AM05 gives Pb7S2Se2Te3 (space group P-1, No. 2) (remark: doubtful) a mean electron mass of 0.14 m_e.